Computed values

When an O vacancy (charge +1) in low-density a-InGaZnO4 (ρ = 5.53 g/cm³) is calculated with HSE06 on r2SCAN geometries (remark: not checked against measurements; a learned potential made the glass; such forms are almost never the stable ones; some sites may ionize in a larger cell), the σ of the entire EPR pattern (In, Ga and H hfs), avg. of 29 sites is 206.3 mT, the square root of the second central moment of the full In, Ga and H EPR hyperfine pattern, minimum over 29 sites is 11.0 mT, the σ of the entire EPR pattern (In, Ga and H hfs), max of 29 sites is 587.7 mT and the standard deviation (1σ) across 29 sites of the overall rms ESR linewidth from In, Ga and H hyperfine coupling is 160.8 mT.
When an O vacancy (charge +1; the missing O was bonded to 2 Ga and 1 Zn; nearest metals Ga at 1.6 Å, Ga at 1.8 Å, Zn at 2.5 Å, Ga at 3.0 Å and Zn at 3.3 Å) in amorphous gallium zinc oxide with an atomic Ga:Zn ratio of 1:1 is calculated with LAK on r2SCAN geometries (remark: not checked against measurements; a learned potential made the glass; this form is never the stable one in HSE06), the standard deviation of the complete electron paramagnetic resonance line shape from hyperfine coupling to indium, gallium and hydrogen nuclei is 87.9 mT, the second-moment width √M2 of the full In, Ga and H ESR hyperfine envelope omitting the nucleus with the largest share of M2 is 14.9 mT and the participation ratio P of the spin distribution (~160-atom cell, whole cell = 1) is 0.041.
When an O vacancy holding one H (charge 0; as H on metal; the missing O was bonded to 3 Ga; nearest metals Ga at 1.7 Å, Ga at 1.9 Å, Ga at 2.5 Å, Ga at 3.3 Å and Ga at 3.3 Å) in Ga2O3 (amorphous) is calculated with r2SCAN meta-GGA (remark: not checked against measurements; a learned potential made the glass; this form is never the stable one in HSE06), the standard deviation of the complete electron paramagnetic resonance line shape from hyperfine coupling to indium, gallium and hydrogen nuclei is 159.6 mT, the second-moment width √M2 of the full In, Ga and H ESR hyperfine envelope omitting the nucleus with the largest share of M2 is 15.7 mT and the participation ratio P of the spin distribution (~180-atom cell, whole cell = 1) is 0.020.
We ran LAK on r2SCAN geometries on an O vacancy (charge +1; the missing O was bonded to 1 In, 1 Ga and 2 Zn; nearest metals Zn at 1.7 Å, Zn at 2.0 Å, In at 2.3 Å, Ga at 2.9 Å and Ga at 3.7 Å) in amorphous oxide with a metal composition of In:Ga:Zn = 1:1:2 (remark: not checked against measurements; a learned potential made the glass; this form is never the stable one in HSE06) and found that its standard deviation of the complete electron paramagnetic resonance line shape from hyperfine coupling to indium, gallium and hydrogen nuclei is 10.5 mT, its second-moment width √M2 of the full In, Ga and H ESR hyperfine envelope omitting the nucleus with the largest share of M2 is 8.4 mT and its participation ratio P of the spin distribution (~160-atom cell, whole cell = 1) is 0.057.
We ran LAK on r2SCAN geometries on an O vacancy (charge +1; the missing O was bonded to 2 In and 2 Ga; nearest metals Ga at 1.8 Å, In at 2.5 Å, Ga at 2.6 Å, In at 2.8 Å and Ga at 3.4 Å) in amorphous indium gallium oxide with an atomic In:Ga ratio of 2:1 (remark: not checked against measurements; a learned potential made the glass; it may ionize in a larger cell; this form is never the stable one in HSE06) and found that its standard deviation of the complete electron paramagnetic resonance line shape from hyperfine coupling to indium, gallium and hydrogen nuclei is 108.6 mT, its second-moment width √M2 of the full In, Ga and H ESR hyperfine envelope omitting the nucleus with the largest share of M2 is 21.9 mT and its participation ratio P of the spin distribution (~180-atom cell, whole cell = 1) is 0.030.
When interstitial H (charge 0; as H on metal; nearest metals Ga at 2.0 Å, Ga at 2.1 Å, Ga at 2.3 Å, Ga at 2.5 Å and Ga at 3.0 Å) in amorphous gallium zinc oxide with an atomic Ga:Zn ratio of 5:1 is calculated with HSE06 on r2SCAN geometries (remark: not checked against measurements; a learned potential made the glass; this form is never the stable one in HSE06), the standard deviation of the complete electron paramagnetic resonance line shape from hyperfine coupling to indium, gallium and hydrogen nuclei is 21.3 mT, the second-moment width √M2 of the full In, Ga and H ESR hyperfine envelope omitting the nucleus with the largest share of M2 is 7.2 mT and the participation ratio P of the spin distribution (~170-atom cell, whole cell = 1) is 0.023.
When an O vacancy holding two H (charge +1; as two H on metals; the missing O was bonded to 1 In and 3 Zn; nearest metals In at 1.9 Å, Zn at 2.1 Å, Zn at 2.2 Å, Zn at 2.4 Å and In at 3.3 Å) in amorphous indium zinc oxide with an atomic In:Zn ratio of 1:3 is calculated with LAK on r2SCAN geometries (remark: not checked against measurements; a learned potential made the glass; the structure isn't a minimum in HSE06; this form is never the stable one in HSE06), the standard deviation of the complete electron paramagnetic resonance line shape from hyperfine coupling to indium, gallium and hydrogen nuclei is 12.0 mT, the second-moment width √M2 of the full In, Ga and H ESR hyperfine envelope omitting the nucleus with the largest share of M2 is 3.2 mT and the participation ratio P of the spin distribution (~150-atom cell, whole cell = 1) is 0.048.
When an O vacancy (charge +1; the missing O was bonded to 1 In and 2 Zn; nearest metals Zn at 1.6 Å, In at 2.0 Å, Zn at 2.5 Å, Zn at 3.3 Å and Zn at 3.4 Å) in amorphous oxide with a metal composition of In:Ga:Zn = 2:1:3 is calculated with r2SCAN meta-GGA (remark: not checked against measurements; a learned potential made the glass; the structure isn't a minimum in HSE06; it may ionize in a larger cell; this form is never the stable one in HSE06), the standard deviation of the complete electron paramagnetic resonance line shape from hyperfine coupling to indium, gallium and hydrogen nuclei is 231.0 mT, the second-moment width √M2 of the full In, Ga and H ESR hyperfine envelope omitting the nucleus with the largest share of M2 is 17.5 mT and the participation ratio P of the spin distribution (~160-atom cell, whole cell = 1) is 0.053.
When an O vacancy (charge +1; the missing O was bonded to 1 In and 2 Zn; nearest metals In at 2.0 Å, Zn at 2.0 Å, Zn at 2.5 Å, In at 3.4 Å and In at 3.4 Å) in amorphous oxide with a metal composition of In:Ga:Zn = 1:3:2 is calculated with r2SCAN meta-GGA (remark: not checked against measurements; a learned potential made the glass; this form is never the stable one in HSE06), the standard deviation of the complete electron paramagnetic resonance line shape from hyperfine coupling to indium, gallium and hydrogen nuclei is 325.6 mT, the second-moment width √M2 of the full In, Ga and H ESR hyperfine envelope omitting the nucleus with the largest share of M2 is 9.9 mT and the participation ratio P of the spin distribution (~170-atom cell, whole cell = 1) is 0.048.